DFT results

Q: What does HSE06 hybrid DFT give for a (001)-oriented surface of CaMoO3 (space group P21/c) (top layer 2 O, then Ca, from the bulk band edges)?
A: The electron affinity is 3.33 eV.

Task: estimate the r2SCAN meta-GGA result for a (110)-oriented surface of CMn3Zn (space group Pm-3m) (top layer MnZnC, then 2 Mn).
Answer: work function 4.27 eV

Q: What does r2SCAN meta-GGA give for Zr_i diffusion in CdTe (q = +4) (remark: this method missed its lab check)?
A: The migration barrier (in all three dimensions) is 1.53 eV.

Task: estimate the r2SCAN meta-GGA result for a dilute S solute in Cr2B (space group Fddd) (remark: it replaces B).
Answer: heat of solution at saturation 2.19 eV and change of volume 3.8 Å³ per solute atom

Q: What does r2SCAN meta-GGA give for the complex formed by substitutional silicon on the hafnium site and a hydrogen interstitial in m-HfO2?
A: The binding energy (positive if they attract) (Si_Hf(0) + H_i(+1) → Si_Hf–H_i(+1)) is 0.61 eV and the binding energy (positive if they attract) (Si_Hf(0) + H_i(-1) → Si_Hf–H_i(-1)) is 1.81 eV.

Q: What does HSE06 hybrid DFT give for substitutional chromium on the germanium site in Ag2GeHgS4 (space group I-42m)?
A: The transition level above valence band (0/-1) is 0.99 eV and the transition level below conduction band (0/-1) is 0.24 eV.

Q: What does r2SCAN meta-GGA give for a (10-10)-oriented surface of Al12CaO19 (space group P63mc) (top layer Ca (out of CaAl6O2), then O, half a layer of O, Al6O2 (out of CaAl6O2) and 2 O)?
A: The outer atoms move out from slab middle (Ca) is -0.46 Å.

Q: What does r2SCAN meta-GGA give for a (10-11)-oriented surface of Co7Mo6 mu phase (top layer Mo, then Co)?
A: The work function is 4.38 eV.

Task: estimate the r2SCAN meta-GGA result for a (011)-oriented surface of weberite-type La3O7Ta (space group Cmcm) (top layer O, then 2 O).
Answer: outer atoms move out from slab middle (O) -0.16 Å

Task: estimate the HSE06 hybrid DFT result for a sulfur monovacancy in CuGeLa3S7 (space group P63) (Wyckoff 6c, x = 0.11, y = 0.59, z = 0.73) (remark: further charges may be stable).
Answer: transition level above valence band (+2/0) 0.90 eV and transition level below conduction band (+2/0) 1.81 eV

Task: estimate the HSE06 hybrid DFT result for the complex formed by substitutional carbon on the phosphorus site and an indium monovacancy in InP (remark: C_P–v_In(+3) can rearrange into a lower defect; C_P–v_In can rearrange into a lower defect; v_In(0) can rearrange into a lower defect; the host may rearrange around v_In(0); v_In can rearrange into a lower defect).
Answer: binding energy (positive if they attract) (Fermi level at the valence band's top) 2.73 eV

Q: What does r2SCAN+U give for a (110)-oriented surface of Ba2O6VZr (space group I4/mmm) (top layer Ba2O2, then ZrVO4, from the bulk band edges)?
A: The electron affinity is 1.51 eV.